CuO [P42/mmc, #131], constrained to the AgO lattice
functional: BLYP
calculated energy gap: 0.00 eV

PbGa2Te4 [Cccm, #66]
functional: HSE06
calculated energy gap: 1.34 eV

BaCaBeSb2 [Cmc21], at 0.5 GPa
functional: HSE06
calculated energy gap: 0.61 eV

Mg3BN3 [P4/mmm, #123], (001)-plane biaxial strain: -1.5%
functional: r²SCAN0
calculated energy gap: 2.48 eV

MgCdSSe [R3m, #160], (0001)-plane biaxial strain: -0.75%
functional: DD-RSH-CAM
calculated energy gap: 2.80 eV

Sc3GaN4 [Cmmm, #65]
functional: r²SCAN+rVV10
calculated energy gap: 0.88 eV

AgCuAl4 [P4/mcc, #124], constrained to the IrCuAl4 lattice
functional: rev-vdW-DF2
calculated energy gap: 0.00 eV

stannite Cu2ZnSiTe4, +0.75% [110] uniaxial strain
functional: B3LYP
calculated energy gap: 1.22 eV
lab value: unstrained Cu2ZnSiTe4 (stannite, I-42m): band gap 1.47 eV (300 K, direct)

Ti6ZnGa [Pm-3, #200]
functional: r²SCAN
calculated energy gap: 0.00 eV

CaO2 [C2/c, #15], (001)-plane biaxial strain: -1.5%
functional: HSE06
calculated energy gap: 5.21 eV

MgCdZn2S4 [I-42m], +1.5% uniaxial strain along [110], other dimensions held
functional: WC
calculated energy gap: 1.82 eV

CaZnGa2Al [I-4m2, #119], (001)-plane biaxial strain: +3%, cell clamped out of plane
functional: LDA
calculated energy gap: 0.00 eV